DFT results

Ba2MoF8 [C2/m] by r2SCAN+U → net magnetic moment μ 0.18 Bohr magnetons per atom
trigonal NpSrRbCl<sub>6</sub> [P-31c] by r2SCAN+U → normalized first moment of the occupied Cl 3p projected density of states about the VBM -2.99 eV